Simulation summary

r²SCAN gives the (111) surface of Fe5CoB2 (space group Pmmn) a surface energy of 2.48 J m-2.
r2SCAN+U gives Ti3V2O9 (space group C2/c) a volume per atom of 10.4 Å³ per atom.
r2SCAN+rVV10 predicts that NaScS2 (space group R-3m) has a formation energy per atom of -2.03 eV per atom.
r2SCAN+U predicts that orthorhombic AlFeCu2O4 (space group Pmn21) has a volume per atom of 11.5 Å³ per atom.
r²SCAN gives tetragonal Be2CaGe2 (space group P4/nmm) a bulk modulus K of 79 GPa.
r²SCAN predicts that BaNd2MnSeS4 (space group C2/m) has a shear modulus of 31 GPa and a Young's modulus of elasticity of 80 GPa.
r2SCAN+U predicts that LuBiGa2Mo2O12 (space group Pc) has a net spin moment of 0.00 Bohr magnetons per atom.
DD-RSH-CAM with spin-orbit coupling predicts that hexagonal ZrAl3ZnN5 (space group P63mc) has a calculated band gap Eg of 3.47 eV.
r²SCAN gives the (101) facet of orthorhombic vanadium monoxide (VO) (space group Pmmn) an ionization energy of 1.98 eV.
r2SCAN+U gives monoclinic Ti2CrAl2O8 (space group Pc) (remark: the magnetic order is undecided) a net spin moment of 0.15 Bohr magnetons per atom.
Eliashberg theory (on r2SCAN's linear response, with PBEsol's spin-orbit correction) predicts that orthorhombic Sc2GeSb (space group Cmcm) (spin-orbit: if heavy) has an isotropic Eliashberg Tc (r2SCAN, SOC-corrected where applicable) of 0.0 K, an anisotropic Eliashberg Tc (r2SCAN, with any spin-orbit correction) of 0.0 K, an electron-phonon coupling strength from r²SCAN with any correction for spin-orbit interaction of 0.27, an ω_log (r2SCAN, with any SOC correction) of 16.3 meV, an electronic heat capacity coefficient calculated with r2SCAN, after any correction for spin-orbit interaction of 3.93 mJ/(mol K²) and a λ⟨ω²⟩ of 99 meV².
r2SCAN+rVV10 gives LiZrPtTl (space group F-43m) a volume per atom of 17.4 Å³ per atom.
r2SCAN+rVV10 gives rhombohedral SnInBiGeTe6 (space group R3) (temperature: 300) a highest principal lattice thermal conductivity (LTC) at 300 K from an r2SCAN phonon BTE calculation of 1.83 W/m-K, a mean κ_lat at 300 K with no phonon–isotope scattering (r2SCAN phonon BTE) of 1.47 W/m-K, a four-phonon scattering fraction for heat-carrying modes at 300 K from the Boltzmann transport equation with r2SCAN of 7.0 %, a phonon mean free path at 50% cumulative lattice thermal conductivity at 300 K (BTE, r2SCAN) of 45.8 nm, a lattice contribution to the thermal conductivity along a at 300 K (Boltzmann transport, r2SCAN functional) of 1.83 W/m-K and a b-axis lattice thermal conductivity at 300 K from the Boltzmann transport equation with r2SCAN of 1.83 W/m-K.
r²SCAN predicts that hexagonal nickel monophosphide (NiP) (space group P63/mmc) has a mass per unit volume of 6.05 g/cm^3, a decomposition energy ΔEd (compound minus competing phases) of 64 meV per atom, an E_coh per atom of 4.44 eV per atom and a DOS(EF) of 0.34 per eV per atom.
strained cells' levels (r2SCAN, without spin-orbit coupling) predicts that hexagonal ordered MoTe1.5Se0.5 (space group P63/mmc) (temperature: 900, bands: hse06, carriers: electrons, doping: 19) has an electron deformation potential of 0.9 eV.
HSE06+D3 gives Cu2HgSiTe4 (space group I-42m) a formation energy per atom of -0.16 eV per atom.
r²SCAN gives the monoclinic Ti12La2Ba9O36(100) surface (space group Cm) (remark: may be polar) a surface energy of 1.09 J m-2.
r²SCAN predicts that the (130) surface of ScPtZn (space group Cmcm) has a vacuum work function of 3.81 eV.
r²SCAN gives MgInS2 (space group Fd-3m) a shear modulus of 38 GPa and a Young's modulus of elasticity of 96 GPa.
r²SCAN predicts that the cubic BiTl3O3(201) surface (space group P213) (remark: perhaps lowered by a distortion) has a surface energy of 0.21 J m-2.
G0W0@r2SCAN predicts that hexagonal KBC5 (space group P-6m2) has a calculated direct QP gap (G₀W₀+SOC) of 0.92 eV and a lowest direct bandgap relative to the fundamental bandgap (one-shot GW with spin-orbit interaction) of 0.07 eV.
r2SCAN+rVV10 predicts that orthorhombic GaHg2CuTe4 (space group Pmn21) has a volume per atom of 30.6 Å³ per atom.
a learned potential, harmonic, on a structure that the potential relaxed and DFT didn't gives hexagonal Zn3Fe (space group P63/mmc) a MLIP-predicted lowest ω_opt(Γ) (< 0 if imaginary) of 103 cm^-1, a highest zone-centre mode wavenumber from an ML force field neglecting LO/TO splitting of 241 cm^-1, a lowest phonon frequency at cell-doubling wavevectors from a machine-learning potential (negative if imaginary) of 73 cm^-1, a frequency of the most unstable phonon mode with a machine-learned interatomic potential (negative, or 0 if all modes are stable) of 0 cm^-1, an upper limit of the phonon spectrum predicted by an ML potential of 242 cm^-1 and a MLIP-predicted mean phonon wavenumber of 153 cm^-1.
HSE predicts that 2H-NbLiS2 has a calculated min. direct gap of 1.99 eV.